Simulation summary

amorphous SiO2 with a surface OH density of 4.1 nm⁻², etch step (*O)SiF3 + HF(g) + iPrOH(g) → *OH + CH3(CH(CH3)(OH))(g) + SiF4(g) (HF breaking the last Si-O back bond, with iPrOH as the proton's relay; once the site has reacted with 2 HF), initial d(Si-F) = 1.56, 1.57, 1.57 Å and d(Si-O) = 1.60 Å at the reacting Si, 1.60 Å bond broken, cell area 1.45 nm²
functional: rev-vdW-DF2//r2SCAN+rVV10
remark: not checked against measurements; one patch of a glass that a learned potential made; one site of one small amorphous model; the surface is metastable, as it has a lower form
co-adsorption energy of the two reactant molecules (negative if bound): -1.31 eV
net energy change from isolated reactants to isolated products: -0.24 eV
adsorbed product complex energy with respect to the isolated reactants: -0.74 eV
energy required to desorb both gaseous products: 0.50 eV

pristine Ir(111), ordered monolayer of the carboxylic acid C7HF5O2 (R-COOH → RCOO* + ½ H2, R = pentafluorophenyl)
functional: optB88-vdW on rev-vdW-DF2 geometries
remark: not checked against measurements; a thicker slab probably binds a little more strongly; a small difference, which magnifies errors
differential reaction energy per molecule from 2.62 to 3.14 molecules/nm² (negative = favorable): -2.1 eV
differential reaction energy per molecule from 3.14 to 3.93 molecules/nm² (negative = favorable): -2.2 eV

interstitial hydrogen close to the interface between Al2SiO5 and GaN(0001), 1.8 Å into amorphous Al2SiO5 from interface 1 (Ga face, (0001), of GaN against Al2SiO5), bonded to 1 O at charge +1 and to 1 Si at charge -1, EF at the GaN VBM, vs. H2 molecules
functional: HSE06
remark: one site in one model; its depth differs with its charge; not checked against measurements
E^f (q = +1): -2.65 eV

zinc blende GaP (F-43m), H_i–S_P center, charge 0, C3v symmetry, local vibrational mode: the 2nd highest of 3 found about its light atoms, a bend or wag of H across its bond to Ga, 2-fold degenerate
functional: PBEsol at r2SCAN's lattice
harmonic wavenumber for a supercell of 64 lattice sites with single-k-point sampling: 727 cm-1

reaction Zr(cyclo[C(CH3)CHCCHCH])(CH3O)(MeCp)(CH3)* → Zr(CH3O)(MeCp)(CH3)* + cyclo[C(CH3)CHCCHCH]* on Al-terminated D023-ZrAl3(110)
functional: rev-vdW-DF2
remark: this method puts whole depositions too far uphill
ΔE_rxn (species adsorbed separately): -0.04 eV

bilayer of boron phosphide on WSSe (S-W-Se from the bottom) in AbA Cb stacking, stacking listed bottom to top, anions in uppercase, layers strained to a common in-plane lattice constant
functional: rev-vdW-DF2
remark: not checked against measurements
Δφ (electrostatic potential in vacuum, above minus below): 877.4 mV
interlayer shear mode frequency in the rigid-layer approximation: 27.4 cm-1
ω_LBM (rigid layers): 55.4 cm-1

monoclinic ZrO2 (P21/c), Ni_Zr center, charge -2, spin 1, about C1 symmetry, nucleus: Zr with 7 O at 1.97 to 2.33 Å, 3.8 Å from the atom with the most spin
functional: PBEsol on HSE06 geometries
remark: hardly checked against measurements for such a metal; the isotropic part is numerically unsure by about 3 MHz; the isotropic part lacks core polarization
⁹¹Zr Fermi contact term A_iso: -6.97 MHz

Ga–O bond cleavage in Ga(OH)2(H2O)-OGa(OH)2(H2O) (Ga2O3 cluster model) by HO2⁻ in aqueous solution with the anion's O–O bond left intact, explicit solvation by 3 further H2O, 1 mol dm⁻³ etchant, mechanism in which the metal first coordinates the new ligand
functional: ωB97M-V/SMD//B3LYP-D4
remark: this method missed its lab check; the metal has fewer neighbors than in many solids, so may react far more easily than its film; the metal may hold too few waters; ωB97M-V's barriers on metals are below measured ones; forms with a further bridge, which can be much lower, were left out
activation free energy at 25 °C (largest rise from the reactants or any earlier minimum): 35.3 kJ mol⁻¹
log10(k_Eyring/s⁻¹) per bond at 25 °C with 1 mol/L etchant: 6.6

amorphous In-Ga-Zn oxide (In:Ga:Zn = 1:4:1), O atom (bonded to 2 Ga and 1 Zn; 2.48 Å from the defect) at an O vacancy (charge +2; the missing O was bonded to 2 Ga and 1 Zn; nearest metals Ga at 1.6 Å, Ga at 2.4 Å, Zn at 2.7 Å, Ga at 3.0 Å and Ga at 3.5 Å)
functional: HSE06 on r2SCAN geometries
remark: such values missed their lab check; a learned potential made the glass; includes a lasting rearrangement of the glass
¹⁷O NMR quadrupolar coupling parameter C_Q: 6.62 MHz

RuSi (Pm-3m), under a constant hydrostatic pressure of 4 GPa, in shear on (110) along [001], other stresses relaxed, stress and strain counted from the hydrostatic state
functional: r²SCAN
remark: not checked against measurements; approximate; only a few wavevectors were tested
σ_true at first loss of stability (by phonon softening): 12.3 GPa
engineering shear strain at which the crystal first becomes unstable: 12.3 %

MFM capacitor at 0 V (ferroelectric: Pca21 Hf0.5Zr0.5O2 (001), both electrodes: Nb (001)), sharp-interface monodomain model, 8 cation planes, ordered alloy supercell, Nb (bcc, Im-3m) strained to the film's in-plane cell, cubic fluorite reference for P
functional: r2SCAN+rVV10
remark: this method missed its lab check; includes any change in the interface's bonding
electron barrier change ΔΦn upon polarization switching (away from the electrode minus toward it): 0.33 eV
λ_eff: 0.029 Å

GaAs (F-43m) with P on 1.56% of the As sites (3.4×10²⁰ cm⁻³), periodic array of neutral dopants, at the undoped r2SCAN lattice, no spin-orbit coupling
functional: TASK on r2SCAN geometries
remark: not checked against measurements
conduction band energy at the L point with respect to the CBM in the pristine host: 0.338 eV
doping shift ΔEL − ΔEc of the CB valley at L relative to the band edge: -0.005 eV

reaction [Bi(C6H5O2)(H2O)7]²⁺ ⇌ [Bi(C6H4O2)(H2O)3]⁺ + 4 H2O + H⁺ in aqueous solution, ligand, in any protonation state: catecholate
functional: PBE0-D3(BJ)/SMD//B3LYP-D4 with 12 explicit outer waters
remark: the same calculation in ωB97M-V/SMD missed its lab check; the method's mean absolute error on like measurements is 2.2 log units
pKa (25 °C): -5.9

Hf0.75Zr0.25O2:Ca (6.25 cat%) in the monoclinic P21/c phase with compensating V_O on 3.12% of sites, relaxed lattice parameters and positions (zero stress), one Hf23Zr7Ca2O62 SQS, no configurational averaging
functional: HSE06
remark: not checked against measurements
minimum pseudocubic lattice parameter: 5.147 Å
length of the middle pseudocubic axis: 5.200 Å
longest pseudocubic lattice constant: 5.317 Å

(0001) surface of β-Si3N4 covered with NH2 (6.0 nm⁻²) and NH (6.0 nm⁻²), reaction N-H* + Si3H8 → N-SiH2(SiH3)* + SiH4 (first ligand exchange), 1.50 nm² surface cell
functional: HSE06-D3(BJ)//r2SCAN+rVV10
calculated energy gap of the unreacted thin slab including surface states: 4.14 eV
vacuum-aligned highest occupied eigenvalue of the initial slab: -4.87 eV
energy of the slab's lowest unoccupied state relative to the vacuum level before reaction: -0.73 eV
calculated band gap of the thin slab after the reaction step (surface states included, any gas-phase product removed): 4.40 eV
highest occupied orbital energy E_HOMO of the reacted slab (vacuum level at zero, any gaseous product desorbed): -5.24 eV
E_LUMO of the reacted slab vs. vacuum (any gas-phase product removed): -0.84 eV

overall reaction WCl6 (g) + 3H2 (g) → W (s) + 6HCl (g)
functional: CCSD(T) with measured sublimation enthalpies
ΔrH(298 K): -0.17 eV